Calculations on a neutral H interstitial in Ga2SSe2 (Cm) (30-atom cell, from the pure elements) with MS0 (remark: doubtful: it includes the strain energy of another functional's geometry) yield an energy of formation of 1.48 eV.
Calculations on Co8Ni3 (C2/m) with SOGGA yield a calculated electronic band gap of 0.00 eV.
With r2SCAN, we obtain for the (11-20) surface of YCuSe2 (P3m1) (4.0 Å film) an ionization energy of 5.19 eV.
Calculations on a neutral Cu antisite on the Au site (Cu_Au) in AuCu4Si (C2/m) (24-atom simulation cell) with r2SCAN (remark: doubtful) yield a DOS within ~0.4 eV of EF of 0.337 states/eV per atom.